Simulation summary

Q: What does r2SCAN give for an O atom (bonded to 1 Ga and 2 Zn; 3.41 Å from the defect) at interstitial H (charge +1; as a hydroxyl; nearest metals Zn at 2.2 Å, Zn at 2.5 Å, Ga at 2.7 Å, Zn at 2.7 Å and Ga at 2.8 Å) in amorphous Ga-Zn oxide (Ga:Zn = 1:1) (remark: not checked against measurements; a learned potential made the glass; includes a lasting rearrangement of the glass; without the cell's charged background, about 0.2 eV higher per unit of positive charge; with the core hole its sign may differ)?
A: The initial-state O 1s binding-energy shift (relative to its element's mean in the defect-free film) is 0.10 eV and the initial-state O 1s binding-energy shift (relative to the same atom without the defect) is 0.16 eV.

Task: estimate the B2GP-PLYP-D3(BJ)//ωB97X-D3(BJ) result for the gas-phase dissociative electron attachment e⁻ + ScH(NEtMe)2 → Sc(NEtMe)2 + H⁻ (remark: not checked against measurements).
Answer: thermochemical threshold energy at 0 K 2.59 eV